First-principles data

At the r2SCAN+rVV10 level, Sn2Se2S (space group Immm, no. 71) shows a cell volume per atom of 25.5 Å3/atom.
According to r²SCAN, ZnCoMn2 (space group P4mm, no. 99) has a cell volume per atom of 13.0 Å3/atom.